MnFeCo2 (P4mm) / SevenNet-0 (machine-learned potential) / formation energy: 0.0 eV atom⁻¹
Hg5STe4 (Imm2) / PET-OMAD-S (machine-learned potential) / formation energy: -0.1 eV atom⁻¹
GeSiCSn (P3m1) / PBE / formation energy: 0.4 eV atom⁻¹
Li4NCl (R-3m) / r2SCAN (remark: doubtful: it includes the strain energy of another functional's geometry) / formation energy: -1.0 eV atom⁻¹
ZrSn3Se8 (P-3m1), free-standing 2D crystal, 1L / r2SCAN+D3(BJ) / formation energy: -0.6 eV atom⁻¹
Sn2S3Se (Pmn21), sheet, 1 layer / r2SCAN+D3(BJ) (remark: doubtful: it includes the strain energy of another functional's geometry) / formation energy: -0.5 eV atom⁻¹
Pd2Ni3 (C2/m) / MACE-MPA-0 (machine-learned potential) / formation energy: 0.0 eV atom⁻¹
Ga2SeS (R3m) / PBE+D3(BJ) / formation energy: -0.6 eV atom⁻¹
CsRbPtI6 (F-43m) / PBEsol / formation energy: -1.0 eV atom⁻¹
CoNi (R-3m) / PBEsol / formation energy: 0.0 eV atom⁻¹
Zr4CN (Cmmm) / PW91 (remark: doubtful: it includes the strain energy of another functional's geometry) / formation energy: -1.0 eV atom⁻¹
GaSc2SbSeTe5 (Pm) / SevenNet-0 (machine-learned potential) / formation energy: -0.8 eV atom⁻¹